First-principles data

DFT-r2SCAN run on MgRu2O6 [P321], at 300 K finished: lattice thermal conductivity κ_L of an individual 100 nm crystallite along the a axis = 7.8 W/(m·K), grain-interior phonon thermal conductivity parallel to b at 100 nm grain size = 7.8 W/(m·K), intragranular κ_lat along the c axis (grain size 100 nm) = 11 W/(m·K)
r2SCAN+U run on MnCrTi(PO4)3 [R3c], at 300 K finished: lattice thermal conductivity κ_L of an individual 100 nm crystallite along the a axis = 2.5 W/(m·K), grain-interior phonon thermal conductivity parallel to b at 100 nm grain size = 2.5 W/(m·K), intragranular κ_lat along the c axis (grain size 100 nm) = 2.2 W/(m·K)
r2SCAN+rVV10 run on Cu2CdSnTe3S [Cm], at 300 K finished: lattice thermal conductivity κ_L of an individual 100 nm crystallite along the a axis = 2.4 W/(m·K), grain-interior phonon thermal conductivity parallel to b at 100 nm grain size = 2.2 W/(m·K), intragranular κ_lat along the c axis (grain size 100 nm) = 1.8 W/(m·K)
r2SCAN+rVV10 run on TlYTe2 [R-3m], at 300 K finished: lattice thermal conductivity κ_L of an individual 100 nm crystallite along the a axis = 1.1 W/(m·K), grain-interior phonon thermal conductivity parallel to b at 100 nm grain size = 1.1 W/(m·K), intragranular κ_lat along the c axis (grain size 100 nm) = 0.74 W/(m·K)
r2SCAN+rVV10 run on Al2TeS2 [I41md], at 300 K finished: lattice thermal conductivity κ_L of an individual 100 nm crystallite along the a axis = 2.5 W/(m·K), grain-interior phonon thermal conductivity parallel to b at 100 nm grain size = 2.5 W/(m·K), intragranular κ_lat along the c axis (grain size 100 nm) = 2.6 W/(m·K)
DFT-r2SCAN run on GeSiON2 [P2_1], at 600 K finished: lattice thermal conductivity κ_L of an individual 100 nm crystallite along the a axis = 9.3 W/(m·K), grain-interior phonon thermal conductivity parallel to b at 100 nm grain size = 10 W/(m·K), intragranular κ_lat along the c axis (grain size 100 nm) = 9.4 W/(m·K)
DFT-r2SCAN run on InNbO4 [C2/m], at 300 K finished: lattice thermal conductivity κ_L of an individual 100 nm crystallite along the a axis = 3.2 W/(m·K), grain-interior phonon thermal conductivity parallel to b at 100 nm grain size = 6.8 W/(m·K), intragranular κ_lat along the c axis (grain size 100 nm) = 3.1 W/(m·K)
r2SCAN+U run on CeOCl [P4/nmm], at 300 K finished: lattice thermal conductivity κ_L of an individual 100 nm crystallite along the a axis = 5.3 W/(m·K), grain-interior phonon thermal conductivity parallel to b at 100 nm grain size = 5.3 W/(m·K), intragranular κ_lat along the c axis (grain size 100 nm) = 1.5 W/(m·K)